Calculated properties

crystal	space group	functional	energy of mixing from NbCoGe and TaCoGe in the F-43m structure [meV/atom]
ordered Ta0.5Nb0.5CoGe	#115	SevenNet-0 (machine-learned potential)	-2.462
TaNb3Co4Ge4	P-43m	OFR2	-0.291